First-principles data

| Formula | Symmetry | Case | Method | Remark | Result |
|---|---|---|---|---|---|
| V2SiGe | Pmmm | - | DFT (LDA) | - | density of electronic states g(E) within roughly 0.2 eV on either side of the Fermi level 0.682 states/eV per atom |
| Ge2SiC | Cm | +4.5% uniaxial strain along [001], other dimensions held | DFT (r2SCAN) | - | density of electronic states g(E) within roughly 0.2 eV on either side of the Fermi level 0.080 states/eV per atom; strain energy 23.76 meV atom⁻¹; σ_uniaxial (tensile > 0) 9.867 GPa |
| InBSb2 | P-4m2 | - | PBE+D4 | doubtful | density of electronic states g(E) within roughly 0.2 eV on either side of the Fermi level 0.113 states/eV per atom |
| BaHfH6 | R-3m | at 6 GPa | DFT-PBE | - | density of electronic states g(E) within roughly 0.2 eV on either side of the Fermi level 0.081 states/eV per atom |
| WTe2 | - | sheet, +2% uniaxial strain in its plane, at right angles to a shortest lattice vector | DFT-PBEsol | - | density of electronic states g(E) within roughly 0.2 eV on either side of the Fermi level 0.208 states/eV per atom; strain energy 4.968 meV atom⁻¹; uniaxial stress as force per unit width (positive for tension) 2.050 N/m |
| SrNbO3 | Pm-3m | on the lattice of SrTiO3 | SCAN | doubtful | density of electronic states g(E) within roughly 0.2 eV on either side of the Fermi level 0.206 states/eV per atom |
| NiS (nickel(II) sulfide) | Fm-3m | - | LDA (VWN) | - | density of electronic states g(E) within roughly 0.2 eV on either side of the Fermi level 0.657 states/eV per atom; mean magnitude of the group velocity on the Fermi surface 7.076 10⁵ m/s |
| FeNiB2 | Amm2 | -1.5% uniaxial strain along [100] | DFT-PBE | - | density of electronic states g(E) within roughly 0.2 eV on either side of the Fermi level 0.378 states/eV per atom; mean magnitude of the group velocity on the Fermi surface 3.523 10⁵ m/s; spin polarisation of the electronic states near the Fermi level 7.77 %; maximum site-projected spin moment 1.220 μ_B; strain energy 1.705 meV atom⁻¹; σ_uniaxial (tensile > 0) -4.596 GPa |